Q: What does HSE06 give for tetragonal Ca1 Ir1 Ru1 Sn2 in I-4m2?
A: The frequency of the lowest Γ-point optical mode (negative values denote imaginary frequencies) is 79.84 1/cm.

Q: What does r²SCAN give for tetragonal Ag1 Pd2 Sc1 in P4/mmm?
A: The lattice parameter a is 4.135 Å, the unit cell dimension c is 3.801 Å, the density ρ is 9.343 g/cm^3 and the mean nearest-neighbor separation is 2.808 Å.